Calculated properties

1. non-crystalline InGaZnO4, Ga atom (bonded to 4 O; 3.54 Å from the defect) at interstitial H (charge -1; as a hydroxyl; nearest metals Ga at 2.4 Å, Zn at 2.6 Å, In at 2.8 Å, Ga at 3.1 Å and Zn at 3.3 Å): DFT (r2SCAN) (remark: not checked against measurements; a learned potential made the glass; metals trap two of the electrons, and in HSE06 such forms are almost never as stable as charge +1; includes a lasting rearrangement of the glass; without the cell's charged background, about 0.2 eV higher per unit of positive charge; with the core hole its sign may differ) initial-state Ga 1s binding-energy shift (relative to its element's mean in the defect-free film) 0.64 eV, initial-state Ga 1s binding-energy shift (relative to the same atom without the defect) 0.17 eV